{"formula": "second intermediate in the aqueous cleavage of the Ge-O bond of GeF3-OSiH3 (a cluster model of SiGe's oxide) by acid hydrolysis with H3O⁺", "case": "3 further explicit waters, etchant at 1 mol/L, associative path; at this point: adduct", "xc": "ωB97M-V/SMD//B3LYP-D4", "Ge-O Wiberg bond order (bond to the leaving group)": 0.59, "intrinsic atomic orbital charge on the central Ge [e]": 1.84, "intrinsic atomic orbital charge on the leaving O [e]": -0.94}
{"formula": "the second intermediate in the aqueous cleavage of the Ge-O bond of Ge(OH)3-OGe(OH)3 (a cluster model of GeO2) by F⁻", "case": "4 further explicit waters, etchant at 1 mol/L, associative path; at this point: adduct", "xc": "ωB97M-V/SMD//B3LYP-D4", "Ge-O Wiberg bond order (bond to the leaving group)": 0.44, "intrinsic atomic orbital charge on the central Ge [e]": 1.78, "intrinsic atomic orbital charge on the leaving O [e]": -0.81, "Ge-F Wiberg bond order (new bond)": 0.50}